compound	system	method	remark	result
the reaction BH* → B* + H* on Mo(110) precovered with 8.9 Cl per nm²	1.12 nm² cell	r2SCAN+rVV10//rev-vdW-DF2	not checked against measurements; the surface itself rearranges; the layer rearranges into a higher form than its reference, and a lower one may exist; an adsorbed atom has sunk below the surface	reaction energy (each species adsorbed separately) 0.54 eV
clean W(110)	reaction Hf(NEtMe)4 → C12H31HfN4* + H* (by C-H scission; Hf(NEtMe)4 = tetrakis(ethylmethylamido)hafnium) at a full inhibitor layer of bis(dimethylamino)dimethylsilane (bound by SiMe2(NMe2)2 → SiC4H12N* + C2H6N*; 1.3 per nm²), 1.48 nm² cell	r2SCAN+rVV10	not checked against measurements; a product has no bond to the surface, and might desorb	reaction energy (from the separated reactants to the adsorbed products) -0.04 eV
the reaction CH2CH* + O* → C2H2* + OH* on Ru(10-11)	-	rev-vdW-DF2	not checked against measurements	reaction energy (each species adsorbed separately) -0.09 eV
the reaction TiI3* → TiI2* + I* on Si-terminated C54-TiSi2(111)	-	RPBE//rev-vdW-DF2	this method puts whole depositions too far uphill	reaction energy (each species adsorbed separately) -0.16 eV